When SrMg<sub>4</sub>Ge<sub>3</sub> (P4/mmm, #123) is calculated with PET-OMAD-S (machine-learned potential), the average volume per atom is 22.3 Å^3/atom.
When HfTiAsP (P-6m2, #187) is calculated with TASK, the DOS within ~0.4 eV of E<sub>F</sub> is 0.323 states/eV per atom.
When CaTi<sub>2</sub>WO<sub>8</sub> (C2/m, #12) is calculated with HISS, the calculated minimum direct band gap is 4.430 eV and the hole effective mass (harmonic mean over directions) is 1.906 m_e.
We ran rev-vdW-DF2 on an isolated sheet of As<sub>2</sub>SSe<sub>2</sub> (R-3m, #166) (3 layers thick) and found that its ionization potential (IP) is 5.37 eV.
We ran DFT-PBEsol on Ba<sub>2</sub>AuCu (Amm2, #38) and found that its incompressibility is 27 GPa.
When MgNiSi (Pnma) is calculated with MACE-MPA-0 (machine-learned potential), the VRH shear modulus G is 51.00 GPa, the Young's modulus E in the Hill approximation is 131.8 GPa, the ν<sub>VRH</sub> is 0.292, the v<sub>L</sub> (polycrystal) is 6.356 km/s, the S-wave velocity of the polycrystalline material is 3.443 km/s and the θ<sub>D</sub> from the mean sound velocity is 471.3 K.
When the (100) face of BaInGa<sub>2</sub>Ge (C2, #5) (slab thickness = 7.2 Å) is calculated with DFT-r2SCAN (remark: doubtful: it includes the strain energy of another functional's geometry), the surface energy σ is 0.49 J m⁻².
We ran DFT-HSE06 on Va<sub>Zr</sub><sup>0</sup> (site 1 of 2) in Zr<sub>8</sub>ZnN<sub>4</sub> (P-1, #2) (supercell size: 26 atoms) and found that its DOS within ~0.4 eV of E<sub>F</sub> is 0.464 states/eV per atom.
When BaSnNb<sub>2</sub>O<sub>8</sub> (C2/m, #12) is calculated with HISS+SOC, the calculated band gap is 6.78 eV.
When KInTe<sub>2</sub> (I4/mcm, #140) is calculated with DFT-HSE06, the calculated widest band gap in the vicinity of the Fermi level is 1.817 eV and the calculated HOMO-LUMO gap is 1.817 eV.
When Si<sub>P</sub> in NaInP (C2/m, #12) (sublattice concentration 1/12) is calculated with DFT-r2SCAN, the cell length a is 10.36 Å, the lattice parameter b is 4.153 Å, the unit cell dimension c is 7.221 Å, the average distance from the impurity site to the 7 nearest atoms is 2.872 Å and the relative change in volume per atom is 0.612 %.
We ran DFT (LDA) on LaIrAuGa2 (P4/nmm) (remark: doubtful: it includes the strain energy of another functional's geometry) and found that its enthalpy of formation is -0.69 eV per atom.
We ran DFT-r2SCAN on Ni<sub>i</sub><sup>0</sup> in Ti<sub>6</sub>NiBi<sub>2</sub> (P31m, #157) (27-atom cell, chemical potentials of the pure elements) and found that its formation energy is 0.26 eV.
When the (11-20) face of Pd<sub>6</sub>AuIn<sub>8</sub> (R-3, #148) (slab thickness = 7.8 Å) is calculated with DFT-HSE06 (remark: doubtful: it includes the strain energy of another functional's geometry), the surface energy σ is 1.11 J m⁻².
When Nb<sub>4</sub>VRu (Cmmm, #65) is calculated with PET-OMAD-S (machine-learned potential), the incompressibility is 179 GPa.
When Zr<sub>4</sub>Zn<sub>2</sub>In<sub>5</sub> (P2/m, #10) is calculated with DFT (LDA), the DOS within ~0.4 eV of E<sub>F</sub> is 0.486 states/eV per atom.